First-principles data

Ga₃In₅TeSe₇ (P3m1), neutral V_Se (site 7 of 7), 48-atom supercell, referenced to the pure elements by HSE06+D3(BJ) (remark: doubtful: it includes the strain energy of another functional's geometry) → defect formation energy 3.67 eV
Ag₃Pt₁₃ (P6̄m2), neutral V_Ag (site 1 of 2), Pt-rich limit, 48-atom supercell by r2SCAN+rVV10+SOC (remark: doubtful: it includes the strain energy of another functional's geometry) → defect formation energy 1.48 eV
In₂FeTi₆ (P6̄2m), neutral Tiᵢ, 27-atom supercell, referenced to the pure elements by LAK (remark: doubtful: it includes the strain energy of another functional's geometry) → defect formation energy 3.34 eV
Y3Ru3Ga8 (C2/m), neutral Ga-on-Ru antisite (6-fold site), 28-atom cell, from the pure elements by HSE (remark: doubtful: it includes the strain energy of another functional's geometry) → defect formation energy 0.49 eV
WPt5 (R32), neutral W-on-Pt antisite (next to 9 Pt and 3 W), 24-atom cell, Pt-rich by SG4 (remark: doubtful: it includes the strain energy of another functional's geometry) → defect formation energy 1.40 eV
Zr2PdNi3Al2 (P3m1), neutral Zr vacancy (next to 6 Al, 7 Ni and 1 Pd), 32-atom cell, from the pure elements by optPBE-vdW → defect formation energy 3.89 eV
Al₃GaIn₃N₇ (R3m), neutral V_In (site 3 of 3), 42-atom supercell, referenced to the pure elements by BEEF-vdW (remark: doubtful: it includes the strain energy of another functional's geometry) → defect formation energy 5.08 eV
ReNbS₂Te₂ (Imm2), neutral Te_S (next to 1 Nb and 2 Re), 36-atom supercell, referenced to the pure elements by PET-OMat-S (machine-learned potential) → defect formation energy 1.03 eV
Ga₃PdSc₄ (Pmm2), neutral V_Ga (site 3 of 3), 32-atom supercell, referenced to the pure elements by HSE (remark: doubtful: it includes the strain energy of another functional's geometry) → defect formation energy 2.13 eV
Ga₄Cr (Im3̄m), neutral Cr_Ga, Ga-rich limit, 25-atom supercell by GGA-PBEsol → defect formation energy 3.62 eV
Ni7Cu2 (P-62m), neutral Ni-on-Cu antisite, 27-atom cell, Cu-rich by GGA-PBEsol → defect formation energy -0.17 eV
Mn5FeCo6 (Cmmm), neutral Mn vacancy (site 1 of 3), 36-atom cell, from the pure elements by r²SCAN → defect formation energy 2.90 eV
SrCuBiSe3 (P-1), neutral Xe interstitial, 36-atom cell, from the pure elements by GGA-PBEsol → defect formation energy 1.84 eV
AlGa₂Pd₄Ca (R3̄m), neutral V_Pd (14-fold site), 32-atom supercell, referenced to the pure elements by r2SCAN+rVV10+SOC → defect formation energy 1.72 eV
Sn₅Si₇ (Pmm2), neutral V_Si (site 4 of 7), Sn-rich limit, 24-atom supercell by DFT-LDA → defect formation energy 2.50 eV
Ga₄Zn₃PtSr₂ (P4̄m2), neutral V_Sr, 30-atom supercell, referenced to the pure elements by HSE (remark: doubtful: it includes the strain energy of another functional's geometry) → defect formation energy 3.17 eV